First-principles data

Within r2SCAN+D3(BJ), GaS<sub>2</sub> (gallium sulfide) [P-1] is found to have a volume of 22.3 Å³/atom.
Within DFT-PBEsol, YInAl2 [P4/mmm] is found to have a volume of 20.4 Å³/atom.
Within SevenNet-l3i5 (machine-learned potential), CaZrV<sub>2</sub>O<sub>8</sub> (calcium zirconium vanadium oxide) [I-4m2] is found to have a volume of 13.2 Å³/atom.
Na<sub>2</sub>PdCrF<sub>7</sub> (sodium palladium chromium fluoride) [Imma] was studied in PET-OMat-S (machine-learned potential), where its volume equals 14.0 Å³/atom.
Within PET-OMat-S (machine-learned potential), the Ba-Pd-Sn compound BaPdSn<sub>3</sub> [I4mm] is found to have a volume of 28.0 Å³/atom.
Within PET-OMat-S (machine-learned potential), the Zr-Mn-Zn-Cu compound ZrMnZn<sub>3</sub>Cu [R3m] is found to have a volume of 14.9 Å³/atom.
BaSrCaAg<sub>3</sub>O<sub>6</sub> [Cm] was studied in DFT-r2SCAN, where its volume equals 15.1 Å³/atom.
La<sub>2</sub>SSe<sub>2</sub> [Cmcm] was studied in DFT (LDA), where its volume equals 27.0 Å³/atom.